Meep, on r²SCAN+U with the gap of VASP's G₀W₀@r²SCAN predicts that Ni3(AsO4)2 (space group Cmce) (gap: G0W0, wavelength: 248, period: 100, width: 30, height: 150) has an extinction ratio of the wire grid at 248 nm of 8.0 dB and a 248 nm transmittance as a wire-grid polarizer of 75 %. DFT-r2SCAN gives NbMo$_6$ (space group R$\bar{3}$m, No. 166) a formation energy from the elements of -0.05 eV/atom. r²SCAN+D4 predicts that CdI2-type RhTe$_2$ has a density ρ of 8.24 g/cc, an energy above the lowest-energy combination of other phases of 39 meV atom⁻¹ and an electronic density of states at the Fermi level N(E$_F$) of 0.53 per eV per atom. As measured, RhTe2 (P-3m1) has a density of 8.26 g/cm³ (X-ray density). DFT-r2SCAN predicts that a (110)-oriented surface of YCuSi$_2$ (space group Cmcm, No. 63) has a workfunction of 2.97 eV. DFT-r2SCAN predicts that Ge$_2$TeS$_2$ (space group Cc, No. 9) has an electronic dielectric constant of 6.39. r²SCAN, intrinsic part, bands filled at 300 K predicts that Re2C (space group P63/mmc) has a collinear spin Hall conductivity from r2SCAN with spins parallel to the spin current of 34 ħ/e S/cm and a r2SCAN SHC of -165 ħ/e S/cm. DFT-r2SCAN gives Sr$_2$ZnAl (space group Amm2, No. 38) a net magnetic moment μ of 0.00 Bohr magnetons per atom. DFT-r2SCAN gives Fe5Pt4 (space group I4/mmm) a formation energy from the elements of -0.25 eV/atom. r²SCAN+U gives huntite-type LaFe$_3$(BO$_3$)$_4$ a maximum atomic magnetic moment μ$_{max}$ of 4.03 μ_B, a μ$_{0M}$ of 0.00 T and a magnetic energy difference ΔE = E$_{other}$ − E$_{FM}$ (lowest-energy other order) of -18 meV per magnetic atom. DFT-HSE06 predicts that Sr3MoO6 (space group P21/c) has an average volume per atom of 14.6 Å³ per atom. a model fitted to full electron-phonon transport (PBEsol, on bands fitted to HSE06's) predicts that BaZrN$_2$ (space group P4/nmm, No. 129) has an optimized power factor S²σ for electron doping (directional mean, model calibrated on full matrix elements) of 7.2 μW/(cm K²). DD-r²SCANH with spin-orbit coupling gives LiInW$_2$O$_8$ (space group C2/c, No. 15) a minimum direct energy gap less the fundamental gap with the dielectric-dependent hybrid DD-r²SCANH of 0.12 eV. Ziman's formula (on r²SCAN's electron-phonon coupling, with PBEsol's spin-orbit correction) predicts that Pt$_3$TlAs (space group P4mm, No. 99) has a phonon-limited TCR at room temperature (r2SCAN, including any SOC correction) of 0.346 % per K. DFT (LDA) predicts that LiBa$_3$Ti$_5$Ta$_3$O$_{21}$ (space group Cmc2$_1$, No. 36) has a net magnetic moment μ of 0.00 Bohr magnetons per atom. DFT-r2SCAN gives TaNi$_4$Al$_3$ (space group P4/mmm, No. 123) a width of the photon-energy interval showing hyperbolic behaviour of 0.00 eV, a C* (CIE L*C*h) of 5, a lightness L* of 74, a colour coordinate a* of -5, a b* of 1 and a lowest plasma energy E$_p$ over electric-field directions of 4.25 eV. DFT-r2SCAN predicts that Zr$_4$BN (space group Imma, No. 74) has a compression modulus of 125 GPa.